First-principles data

Formula & Space group & System & Theory & Remark & Result \\
\hline
zinc-blende beryllium telluride & - & - & GAM & - & harmonic mean of the directional hole effective masses 0.281 m_0 \\
C$_{6}$H$_{8}$Cl$_{6}$Cu$_{2}$N$_{4}$ & P-1 & (001) in-plane biaxial strain of -0.8% & r²SCAN+D3(BJ) & not the ground state; doubtful & harmonic mean of the directional hole effective masses 1.537 m_0 \\
PdPtSe$_{2}$O$_{6}$ & P-1 & under uniaxial strain of -3% in the [001] direction & rev-vdW-DF2 & - & harmonic mean of the directional hole effective masses 1.795 m_0; strain energy per atom 1.042 meV per atom; tension-positive uniaxial stress -0.713 GPa \\
Na$_{2}$H$_{4}$InO$_{4}$I & P4/nmm & - & LDA & doubtful & harmonic mean of the directional hole effective masses 1.271 m_0 \\
ordered Ge$_{0.75}$Si$_{0.25}$C & P-6m2 & under uniaxial strain of +1% in the [11-20] direction & HLE16 & - & harmonic mean of the directional hole effective masses 0.951 m_0 \\
bismuth antimonate & I4$_{1}$/amd & lattice fixed to that of BiVO$_{4}$ & PBEsol & - & harmonic mean of the directional hole effective masses 0.683 m_0; elastic stiffness constant C$_{11}$ 294.1 GPa; elastic stiffness constant C$_{12}$ 98.99 GPa; elastic stiffness constant C$_{13}$ 145.4 GPa; elastic stiffness constant C$_{33}$ 336.1 GPa \\
Y$_{2}$ScInO$_{6}$ & R-3 & - & MN15-L & doubtful & harmonic mean of the directional hole effective masses 1.389 m_0 \\
C$_{10}$H$_{24}$As$_{2}$O$_{4}$ & C2/m & - & rVV10 & doubtful & harmonic mean of the directional hole effective masses 1.636 m_0 \\
CdSnZn$_{2}$Te$_{4}$ & I-4 & - & TASK & - & harmonic mean of the directional hole effective masses 0.508 m_0 \\
ordered In$_{0.2}$Ga$_{0.8}$P & Cm & lattice fixed to that of InGa$_{4}$As$_{5}$ & r2SCAN & - & harmonic mean of the directional hole effective masses 0.177 m_0 \\
Ga$_{4}$Al$_{3}$NP$_{6}$ & R3m & - & PBEsol & - & harmonic mean of the directional hole effective masses 0.270 m_0 \\
C$_{8}$H$_{10}$N$_{14}$O$_{4}$ & P-1 & (001) in-plane biaxial strain of -1% & rVV10 & - & harmonic mean of the directional hole effective masses 1.896 m_0; strain energy per atom 0.223 meV per atom; average in-plane normal stress (+ tensile, − compressive) -0.390 GPa \\